Crystal & Case & Functional & Remark & EB(Ru 3d5/2) (EF = 0, calibrated to one experimental line) [eV] & EB(Ru 3d5/2) − EB(substrate Ru 3d5/2) [eV] & Initial-state contribution to the substrate-referenced ruthenium 3d5/2 binding-energy shift [eV] & ΔBE_final(Ru 3d5/2) vs. substrate peak [eV] \\
\hline
Ru(0001) slab with an ordered (2×2) overlayer of O adatoms in threefold hcp positions (¼ monolayer) & surface Ru atom (bonded to H and 9 Ru; 1.3 Å below the adsorbate-free surface's top heavy atom) beside the adsorbed product of the step Ti(NMe2)4 → Ti(NMe2)3* + NMe2*, adsorption density 0.99 nm⁻² & r2SCAN ΔSCF on r2SCAN+rVV10 geometries & its lab check passed, but had no case like this; the product may have lower forms & 279.63 & -0.36 & -0.34 & -0.02 \\